DFT results

| formula | case | functional | remark | interaction energy (1.5 Å apart) [eV] | interaction energy (1.6 Å apart) [eV] | interaction energy (1.8 Å apart) [eV] | interaction energy (2 Å apart) [eV] | interaction energy (2.2 Å apart) [eV] | interaction energy (2.4 Å apart) [eV] |
|---|---|---|---|---|---|---|---|---|---|
| free pair of neutral vanadium and rubidium atoms | lowest-energy state found, with respect to the isolated atoms | scalar-relativistic r2SCAN | not checked against measurements; r2SCAN's free V atom has a configuration that isn't the lowest in CCSD(T) | 16.60 | 11.11 | 4.977 | 2.270 | 0.947 | 0.352 |